Calculated properties

1. amorphous Ga-Zn oxide (Ga:Zn = 5:1), Ga atom (bonded to 4 O; 3.96 Å from the defect) at interstitial H (charge -1; as H on metal; nearest metals Ga at 1.5 Å, Zn at 2.0 Å, Ga at 3.0 Å, Ga at 3.3 Å and Ga at 3.3 Å): r2SCAN (remark: such values missed their lab check; a learned potential made the glass; usually not the lowest form at this charge; includes a lasting rearrangement of the glass) quadrupole coupling C_Q of ⁷¹Ga 16.2 MHz, field-gradient asymmetry η 0.07
2. amorphous ternary oxide containing indium and gallium in a mole ratio of 1 to 5, Ga atom (bonded to 5 O; 3.46 Å from the defect) at an O vacancy (charge 0; the missing O was bonded to 3 Ga; nearest metals Ga at 1.7 Å, Ga at 2.2 Å, Ga at 2.2 Å, Ga at 3.4 Å and Ga at 3.5 Å): r2SCAN (remark: such values missed their lab check; a learned potential made the glass; includes a lasting rearrangement of the glass) quadrupole coupling C_Q of ⁷¹Ga 13.3 MHz, field-gradient asymmetry η 0.58
3. amorphous ternary oxide containing gallium and zinc in a mole ratio of 2 to 1, Ga atom (bonded to 4 O; 3.63 Å from the defect) at interstitial H (charge -1; as a hydroxyl; nearest metals Ga at 2.4 Å, Ga at 2.4 Å, Ga at 2.6 Å, Ga at 2.9 Å and Ga at 3.0 Å): LAK on r²SCAN geometries (remark: such values missed their lab check; a learned potential made the glass; metals trap two of the electrons; includes a lasting rearrangement of the glass) quadrupole coupling C_Q of ⁷¹Ga 14.7 MHz
4. amorphous InGaZnO_x (In/Ga/Zn molar ratio 2/3/1), Ga atom (bonded to 5 O; 3.93 Å from the defect) (the higher in coupling of 2 such) at an O vacancy holding one H (charge +1; as H on metal; the missing O was bonded to 2 Ga and 1 Zn; nearest metals Ga at 1.7 Å, Ga at 1.7 Å, Zn at 2.6 Å, Ga at 3.5 Å and Zn at 3.5 Å): LAK on r²SCAN geometries (remark: such values missed their lab check; a learned potential made the glass; includes a lasting rearrangement of the glass) quadrupole coupling C_Q of ⁷¹Ga -7.6 MHz